[r2SCAN+rVV10] rubidium magnesium iodide in No. 148: modulus of rigidity (G) = 6.6 GPa, elastic modulus = 17.5 GPa
[r²SCAN] PbNaP in No. 160: formation energy per atom = -0.30 eV atom⁻¹
[r²SCAN] Hf2Zr2S3 in P-3m1: volume = 18.6 Å³/atom
[GGA-PBEsol] AlRh₂Sc in No. 225: formation energy per atom = -1.09 eV atom⁻¹
[HSE] BiKCs₂Br₆ in No. 14: calculated direct band gap = 4.36 eV, calculated band gap with SOC = 3.32 eV
[r²SCAN] ZrYAs₂ in No. 166: calculated band gap = 0.00 eV
[anisotropic Eliashberg theory in r2SCAN] Pt₂BaRa in No. 187: anisotropic Eliashberg T_c (r2SCAN) = 0.0 K
[GGA-PBEsol] CsLaGeS4 in P21: theoretical density = 3.94 g/cm^3; vs measured: CsLaGeS4 (orthorhombic): density 3.938 g/cm³ (single crystal, 100 K, calculated from X-ray cell)
[HSE] potassium selenide in No. 62: calculated band gap = 2.88 eV
[PBE, from the Fermi surface] orthorhombic NiTiSi in No. 62: mean plasma energy ħω_p = 0.98 eV
[r2SCAN+D4 with independent particles and r2SCAN+D4's gap, where absorption reaches 1 per μm] antimony telluroiodide in No. 12 (remark: by direct transitions alone, 0.46 eV above the indirect gap): photon energy at α = 1 × 10⁴ cm⁻¹ = 1.42 eV
[r2SCAN+rVV10] OsSr₂H₆ in No. 225: maximum Brillouin figure of merit n⁷p²/(ρv) = 86.0 10⁻⁹ m² s/kg, dn_avg/dP = 7.22 10⁻³ per GPa, highest photoelastic stress coefficient = 5.11 per TPa, maximum acousto-optical figure of merit n⁶p²/(ρv³) for longitudinal sound waves = 3.48 10⁻¹⁵ s³/kg
[r2SCAN+rVV10] SnAl₂I₂ in No. 119: net magnetization = 0.00 μB/atom
[HSE] GePH in No. 156: calculated band gap = 2.53 eV
[r²SCAN] PbBi₂O₆Te in No. 36: net magnetization = 0.00 μB/atom
[r²SCAN] SnPbBaLi in No. 63: theoretical density = 6.39 g/cm^3, energy above the lowest-energy combination of other phases = 2 meV/atom, E_coh = 3.04 eV atom⁻¹, DOS(E_F) = 0.39 per eV per atom